Computed values

With HSE06+D3(BJ), we obtain for Cd5HgS4Se2 [C2] (remark: doubtful: it includes the strain energy of another functional's geometry) an excess enthalpy over a mechanical mixture of C2 Hg3S2Se and C2 Cd3S2Se of 7.665 meV/atom. With DFT-PBEsol, we obtain for Al4PAs2Sb [R3m] a stiffness matrix element C13 of 36.91 GPa, a stiffness matrix element C33 of 136.4 GPa, a stiffness matrix element C44 of 32.20 GPa, a Poisson's ratio (Voigt–Reuss–Hill average) of 0.272, a Vickers hardness (empirical model) of 5.606 GPa and a polycrystalline longitudinal elastic wave velocity v_l of 5.747 km/s.